DFT results

Task: estimate the r²SCAN+DMFT on the frontier bands at 600 K, paramagnetic result for KMo2Br7 [Fmm2] (bands: r2scan, kelvin: 600).
Answer: paramagnet's gap by DMFT on the frontier bands 2.3 eV and paramagnet's lasting local moment along one axis by DMFT on the frontier bands 2 μB